{"formula": "CuAl5O8", "sg": "F-43m", "xc": "HSE", "computed lowest direct bandgap [eV]": 2.77}
{"formula": "K2AgAlAs2", "sg": "Ibam", "xc": "HSE", "V/N [Å^3/atom]": 25.5}
{"formula": "SrLaAgTe3", "sg": "Pnma", "xc": "r2SCAN+rVV10", "computed band gap Eg [eV]": 1.35}
{"formula": "Rb4Mn3ZrO2F10", "sg": "P4/mmm", "xc": "r2SCAN+rVV10", "formation energy from the elements [eV/atom]": -3.12}
{"formula": "HgBiSb", "sg": "C2/m", "xc": "r2SCAN+rVV10, from the Fermi surface", "average unscreened plasma frequency [eV]": 4.72}
{"formula": "Ir2SiS3", "sg": "P21", "case": "temperature: 300", "xc": "Boltzmann equation in PET-MAD, on a structure that the potential relaxed and DFT didn't", "average κL at room temperature (MLIP, BTE) [W/(m·K)]": 10.14, "lattice thermal conductivity along the most conductive direction at room temperature from the Boltzmann transport equation with a machine-learned potential [W/(m·K)]": 11.55, "lattice thermal conductivity along the least conductive direction at room temperature (BTE, machine-learned potential) [W/(m·K)]": 7.99, "ratio of κL along the most conductive direction to that along the least conductive at room temperature (Boltzmann transport, ML interatomic potential)": 1.45, "Tr(κL)/3 of the isotope-pure crystal at room temperature from the phonon Boltzmann equation with an ML interatomic potential [W/(m·K)]": 10.22, "mean ratio of phonon linewidth to phonon frequency at room temperature from the Boltzmann equation with MLIP force constants [%]": 1.12}
{"formula": "As2Cl5", "sg": "P-1", "xc": "HSE", "computed lowest direct bandgap [eV]": 2.68}
{"formula": "VW3Se5S3", "sg": "R3m", "xc": "r2SCAN+rVV10", "magnetization M [μ_B/atom]": 0.04}
{"formula": "HfI2", "sg": "P63/mmc", "case": "temperature: 600, bands: hse06, carriers: holes, doping: 19", "xc": "r2SCAN's bands fitted to HSE06's (with spin-orbit coupling)", "electronic band gap used (HSE06 hybrid functional, spin-orbit effects included) [eV]": 0.67}
{"formula": "Be4B6O12S", "sg": "P63mc", "xc": "r²SCAN", "magnetization M [μ_B/atom]": 0.00}
{"formula": "(NH4)4NbW4O15", "sg": "P-4", "xc": "r²SCAN", "formation energy from the elements [eV/atom]": -1.36}
{"formula": "MgBeMn2Al4Mo3O16", "sg": "P3m1", "case": "temperature: 300", "xc": "r²SCAN", "four-phonon contribution to the total scattering rate of heat-carrying phonons at room temperature (BTE, r2SCAN) [%]": 3.7, "mean free path above which phonons carry half of the heat at room temperature (Boltzmann transport, r²SCAN) [nm]": 103.1}
{"formula": "Ba2AuP", "sg": "Cmcm", "xc": "HSE", "computed band gap Eg [eV]": 0.66}
{"formula": "NaPbMgInSe3S", "sg": "C2/m", "xc": "a learned potential, harmonic, on a structure that the potential relaxed and DFT didn't", "lowest Γ-point optical phonon frequency from a machine-learned potential (negative if imaginary) [cm-1]": -12, "MLIP highest zone-center phonon frequency without the non-analytical correction [cm-1]": 257, "phonon ω_min over cell-doubling q (ML potential, < 0 if imaginary) [cm-1]": -39, "MLIP minimum phonon frequency ω_min (negative if imaginary, otherwise 0) [cm-1]": -39, "maximum phonon frequency (machine-learning potential) [cm-1]": 293}
{"formula": "LiFe2Ru6Al3", "sg": "Immm", "case": "double counting: fixed, bands: r2scan, kelvin: 600", "xc": "r2SCAN+DMFT at 600 K with a fixed double counting", "remark": "with mostly assumed scattering", "S²σ (paramagnetic, DMFT, T = 600 K) [μW/(cm K²)]": 13.5, "κe(600 K) from paramagnetic DMFT [W/(m·K)]": 22.7}
{"formula": "TbNi4Au", "sg": "F-43m", "xc": "r²SCAN", "remark": "4f moments left out", "magnetization M [μ_B/atom]": 0.22}
{"formula": "ordered Ga2SiAsTe0.5Se1.5", "sg": "P3m1", "case": "carriers: holes", "xc": "PBEsol, with the gap widened to HSE06's", "high-frequency dielectric constant with the band gap corrected to the HSE06 value": 8.8, "static dielectric constant ε0 with a scissor correction to the HSE06 gap": 10.5}
{"formula": "(100) BaTaO3 surface", "sg": "Pm-3m", "xc": "r²SCAN", "surface formation energy [J/m2]": 1.28}
{"formula": "LiLuPt3Be13", "sg": "Imm2", "xc": "r²SCAN", "formation energy from the elements [eV/atom]": -0.47}
{"formula": "ordered LiInTe0.5S1.5", "sg": "C2", "xc": "HSE", "computed band gap Eg [eV]": 2.75}
{"formula": "BaCu2SnTe4", "sg": "P3121", "xc": "r2SCAN+rVV10", "shear modulus [GPa]": 19, "elastic modulus (E) [GPa]": 48}
{"formula": "ScGaAs2", "sg": "Pmc21", "xc": "an optimally tuned hybrid (PBE-based)", "tuned short-range Fock exchange fraction α [%]": 24.3, "Wannier spread Ω of the orbital used for tuning [Å²]": 3.11}
{"formula": "(0001) KZnAs surface", "sg": "P63/mmc", "xc": "r2SCAN+rVV10", "surface formation energy [J/m2]": 0.57}
{"formula": "Rb3C6F2", "sg": "R-3m", "xc": "r²SCAN", "spectral width of the transparent region above the lowest plasmon frequency [eV]": 1.27, "hyperbolic window width ΔE [eV]": 1.55, "CIE 1976 a,b chroma": 80, "lightness L*": 66, "a* (+ red, − green)": 12, "CIELAB b*": 79}
{"formula": "Ra4Ba4PtHf7O24", "sg": "P-3m1", "xc": "r²SCAN", "V/N [Å^3/atom]": 15.1}
{"formula": "NdPdSn", "sg": "P-62m", "xc": "r²SCAN", "remark": "4f moments left out", "magnetization M [μ_B/atom]": 0.00}
{"formula": "LiLaMg2", "sg": "Fm-3m", "xc": "r²SCAN", "ρ_calc [g/cm3]": 3.03, "energy relative to the most stable decomposition products [meV atom⁻¹]": 88, "cohesive energy of the solid [eV/atom]": 2.26, "electronic density of states at the Fermi level N(EF) [per eV per atom]": 0.44}
{"formula": "MoO3", "sg": "Cm", "case": "gap: G0W0", "xc": "derived from HSE06, and from the Bethe-Salpeter equation (on r2SCAN's bands, from G0W0's gap), with any spin-orbit correction", "E_opt (lowest bright exciton, with any SOC correction) [eV]": 3.41}
{"formula": "SrCuF4", "sg": "I4/mcm", "xc": "r2SCAN+U", "computed lowest direct bandgap [eV]": 3.78}
{"formula": "TlAlO3", "sg": "Pnma", "case": "temperature: 300, bands: hse06, carriers: electrons, doping: 19", "xc": "phonons at Γ and the response to a field (r2SCAN)", "static dielectric constant εs (AMSET input)": 22.1, "effective PO phonon energy ħω_PO [meV]": 59}
{"formula": "NaLaAlSbO6", "sg": "R3", "xc": "r²SCAN", "ε∞ (r2SCAN)": 3.86}
{"formula": "BeCdZn2P4", "sg": "P21", "xc": "HSE06 with spin-orbit coupling", "HSE06 direct–fundamental gap difference including SOC [eV]": 0.48, "SOC-induced band gap narrowing (HSE06) [eV]": 0.02}